Simulation summary

Calculations on a Ba2K2O10Ta3(001) slab (space group I4/mmm) with DFT-r2SCAN yield a specific surface energy of 0.40 J/m2. Calculations on an I6Mg2Pb(11-20) slab (space group P-3m1) with r2SCAN+rVV10 (remark: perhaps lowered by a distortion) yield a specific surface energy of 0.12 J/m2. Calculations on the (001) surface of Au2ZrCl6 (space group I4/m) with r2SCAN+rVV10 yield a specific surface energy of 0.11 J/m2. With DFT-PBE, we obtain for the (001) surface of B19 AuCd (space group Pmma) a specific surface energy of 0.59 J/m2. Calculations on an A15 triniobium aluminide(111) slab with DFT-PBE yield a specific surface energy of 2.04 J/m2. With r2SCAN+rVV10, we obtain for a Cl2F4NaSb(110) slab (space group P-1) a specific surface energy of 0.07 J/m2. Calculations on an As6Re4Se3(01-12) slab (space group R3m) with DFT-r2SCAN yield a specific surface energy of 0.77 J/m2. Calculations on a fluorite-type lead dioxide(331) slab with r2SCAN+rVV10 yield a specific surface energy of 0.93 J/m2.